DFT results

- gaseous HfCl2(OMe)2⁻, doublet, anion of: dichlorodimethoxohafnium: ωB97X-D3(BJ) O-Hf-O angle 152 degrees